## CrAs2 (chromium arsenide) in Pnn2
HSE06 hybrid DFT results
calculated gap between filled and empty levels: 0.000 eV
largest spin moment on one atom: 3.005 μB

## cubic ZnS, Bi on the S site, 1 in 16
BEEF-vdW results
substitution energy: 3.92 eV

## In5N4P(11-20) in R3m, 3.6 Å film
DFT (PBEsol) results
ionization potential: 5.44 eV

## Pt2PdGe4 (platinum palladium germanide) in R-3m, (11-20)-oriented surface, 9.9 Å film
HSE06 hybrid DFT results
calculated band gap: 0.00 eV

## intermetallic Au8Al in C2/m, neutral Au vacancy (site 3 of 3), 27-atom cell, Au-rich
DFT (PBEsol) results
defect formation energy: 0.41 eV

## intermetallic Hf3MnIr2 in P4/mmm
HSE03 results
calculated band gap: 0.00 eV

## Ni2B in I4/mcm, Sb substituting for Ni, 1 in 16
rMS-RPBEl results
remark: doubtful: it includes the strain energy of another functional's geometry
substitution energy: 2.50 eV

## CaYS2 (calcium yttrium sulfide) in P4/mmm, (110)-oriented surface, 11.0 Å film
DFT (PBEsol) results
remark: doubtful
work function: 2.24 eV

## LaRhGa5 in P4/mmm, Zn substituting for Ga (12-fold site), 1 in 20
r2SCAN meta-GGA results
density of states within about 0.4 eV of the Fermi level: 0.313 states/eV per atom

## VRu3Ge2 in P4/mmm
r2SCAN meta-GGA results
lattice constant a: 2.999 Å
lattice constant c: 9.032 Å
density: 10.21 g/cm³
mean distance to the nearest neighbour: 2.591 Å
shortest distance between two atoms: 2.581 Å

## MgHgZn3Te5 (magnesium mercury zinc telluride) in R3m, Ga on the Mg site, 1 in 4
HSE06 hybrid DFT results
calculated widest gap near the Fermi level: 0.812 eV
calculated gap between filled and empty levels: 0.000 eV

## Y4Sb2PBi in P4/mmm
LAK results
remark: doubtful: it includes the strain energy of another functional's geometry
energy of formation: -1.17 eV per atom